{"compound": "Ru(10-10) (clean surface)", "system": "reaction HfCl4 → HfCl4* (between the inhibitors) at a full inhibitor layer of (dimethylamino)trimethylsilane (bound by SiMe3(NMe2) → SiC5H14N* + ½ H2; 2.2 per nm²), 0.92 nm² supercell, gas pressure 10 Pa", "method": "transition-state theory on optB88-vdW//r²SCAN+rVV10", "remark": "not checked against measurements; from a constrained structure, not a true saddle; its electronic state is in doubt; r2SCAN+rVV10's magnetism here may be an artefact; the top may be a constrained point on the way into the layer; with estimated vibrations", "log10 of the net rate per site in s⁻¹, ignoring competing reactions (150 °C)": 3.9, "log10 of the net rate per site in s⁻¹, ignoring competing reactions (250 °C)": 3.3, "log10 of the net rate per site in s⁻¹, ignoring competing reactions (350 °C)": 2.7}
{"compound": "amorphous HfO2 with 6.7 OH per 100 Å² of surface", "system": "reaction HfCl4 → HfCl3* + Cl* at a full inhibitor layer of benzoic acid (bound by PhCOOH + OH* → C7H5O2* + H2O; 5.0 per nm²), 1.19 nm² supercell, gas pressure 10 Pa", "method": "transition-state theory on r²SCAN+rVV10", "remark": "not checked against measurements; a higher saddle may lie on the way; one patch of a glass that a learned potential made; with estimated vibrations", "Arrhenius activation energy of the reaction from the adsorbed state (250 °C) [eV]": 2.48, "log10 of the prefactor of the reaction from the adsorbed state in s⁻¹ (250 °C)": 11.0, "log10 of the rate constant of the reaction from the adsorbed state in s⁻¹ (250 °C)": -12.9, "log10 of the reverse rate constant in s⁻¹ (250 °C)": 10.1, "log10 of the forward rate per site in s⁻¹, ignoring the reverse reaction (250 °C)": -22.2}
{"compound": "bare W(110)", "system": "tris(tert-butoxy)(hydroxy)silane adsorbed on a full inhibitor layer of butanethiol (bound by BuSH → C4H9S* + ½ H2; 6.1 per nm²), less one molecule per cell,, 1.48 nm² cell, gas at 10 Pa", "method": "transition-state theory on r²SCAN+rVV10", "remark": "not checked against measurements; the reference layer relaxed to a lower form; with estimated vibrations", "log10 of the equilibrium fractional coverage by the intact molecule, ignoring reactions (250 °C)": -9.4}
{"compound": "amorphous SiO2 with 4.1 OH per nm²", "system": "MoO2Cl2 adsorbed on a full inhibitor layer of octylphosphonic acid (bound by OctPO3H2 + OH* → PC8H18O3* + H2O; 4.1 per nm²), 1.45 nm² cell", "method": "ωB97M-V//r²SCAN+rVV10", "remark": "not checked against measurements; one patch of a glass that a learned potential made; the slab has a lower form", "molecular adsorption energy (negative if bound) [eV]": -0.56}